formula	system	method	remark	result
adsorbed CH3C(CH3)N on ε-TaN(10-11) (N termination)	-	rev-vdW-DF2	-	net adsorbate charge (Bader partitioning of the electron density) -1.11 e; adsorbate-induced work function change, one adsorbate per 1.12 nm² -0.15 eV; maximum harmonic vibrational wavenumber of the adsorbate 3027 cm-1
surface-bound CH3C on (210)-oriented HfSi (silicon termination, axial lengths b < c < a)	-	rev-vdW-DF2	-	net adsorbate charge (Bader partitioning of the electron density) -1.47 e; adsorbate-induced work function change, one adsorbate per 1.07 nm² -0.19 eV; maximum harmonic vibrational wavenumber of the adsorbate 2976 cm-1
Si(CH3)2(OH) adsorbed on Ru(0001)	-	rev-vdW-DF2	-	net adsorbate charge (Bader partitioning of the electron density) 0.13 e; adsorbate-induced work function change, one adsorbate per 1.02 nm² -0.77 eV; maximum harmonic vibrational wavenumber of the adsorbate 3596 cm-1
star-C4 adsorbed on Si-terminated C54-TiSi2(111)	star-C4: three bare carbon atoms around a fourth	rev-vdW-DF2	-	net adsorbate charge (Bader partitioning of the electron density) -4.29 e; adsorbate-induced work function change, one adsorbate per 1.36 nm² -0.06 eV; maximum harmonic vibrational wavenumber of the adsorbate 1275 cm-1
CH2CHCH* on Si-terminated PtSi(011) (setting with b < a < c)	-	rev-vdW-DF2	-	net adsorbate charge (Bader partitioning of the electron density) -1.25 e; adsorbate-induced work function change, one adsorbate per 1.58 nm² -0.37 eV; maximum harmonic vibrational wavenumber of the adsorbate 3030 cm-1
F2 on F-terminated monoclinic ZrO2(-111), 18.0 F per nm²	molecular adsorption, coverage 0.75 nm⁻²	r²SCAN+rVV10	the surface is metastable, as it has a lower form; at best metastable, as a reacted form is lower in r2SCAN+rVV10	Bader net charge on the adsorbed molecule or its fragments -0.01 e; adsorption-induced vacuum level shift -0.08 eV
SiH3(NEt2) adsorbed on a free monolayer of MoS2	coverage 0.72 per nm², intact	r²SCAN+rVV10	-	Bader net charge on the adsorbed molecule or its fragments 0.01 e; adsorption-induced vacuum level shift -0.16 eV
pyridine adsorbed on bare β-Ga2O3(010)	molecular adsorption, coverage 0.73 nm⁻²	r²SCAN+rVV10	the surface is metastable, as it has a lower form	Bader net charge on the adsorbed molecule or its fragments 0.17 e; adsorption-induced vacuum level shift -1.27 eV
NH3 adsorbed on amorphous HfO2 with 6.7 F per nm²	coverage 0.84 per nm², intact	r²SCAN+rVV10	one small patch, and a learned potential made the glass; the surface is metastable, as it has a lower form; a bond of the surface opens	Bader net charge on the adsorbed molecule or its fragments 0.12 e; adsorption-induced vacuum level shift -0.64 eV
adsorbed NH3 on Mo(110) with preadsorbed F at 10.7 atoms/nm²	surface cell area 1.12 nm²	rev-vdW-DF2	the layer has a lower arrangement that the search missed	net adsorbate charge (Bader partitioning of the electron density) 0.15 e; ΔWF on adsorption -0.62 eV; maximum harmonic vibrational wavenumber of the adsorbate 3430 cm-1
SiHMe3 adsorbed on a free monolayer of h-BN	molecular adsorption, coverage 0.74 nm⁻²	r²SCAN+rVV10	-	Bader net charge on the adsorbed molecule or its fragments -0.01 e; adsorption-induced vacuum level shift 0.17 eV
Al(Me-amd)(C2H5) adsorbed on Al/Rh-terminated RhAl(110)	Me-amd: N,N'-dimethylacetamidinate	rev-vdW-DF2	-	net adsorbate charge (Bader partitioning of the electron density) 0.46 e; adsorbate-induced work function change, one adsorbate per 1.01 nm² -1.24 eV; maximum harmonic vibrational wavenumber of the adsorbate 3037 cm-1
CH2C adsorbed on Ir(211)	-	rev-vdW-DF2	-	net adsorbate charge (Bader partitioning of the electron density) -0.35 e; adsorbate-induced work function change, one adsorbate per 1.09 nm² -0.30 eV; maximum harmonic vibrational wavenumber of the adsorbate 3088 cm-1
acetic acid adsorbed on fluorinated anatase TiO2(101), with 5.2 terminal F and 5.2 bridging F per nm²	molecular adsorption, coverage 0.86 nm⁻²	r²SCAN+rVV10	-	Bader net charge on the adsorbed molecule or its fragments 0.14 e; adsorption-induced vacuum level shift -0.98 eV
CH3N(CH2)CHCHN(CH2)CH3 adsorbed at the Ni-terminated (100) face of δ-Ni2Si, with axes b < a < c	-	rev-vdW-DF2	-	net adsorbate charge (Bader partitioning of the electron density) -0.03 e; adsorbate-induced work function change, one adsorbate per 1.05 nm² -1.19 eV; maximum harmonic vibrational wavenumber of the adsorbate 3088 cm-1
AlMe2Cl adsorbed on Ge(100)-(2×1), with one OH and one H on each dimer, and every OH on the same side of the row	molecular adsorption, coverage 0.78 nm⁻²	r²SCAN+rVV10	-	Bader net charge on the adsorbed molecule or its fragments 0.03 e; adsorption-induced vacuum level shift 0.47 eV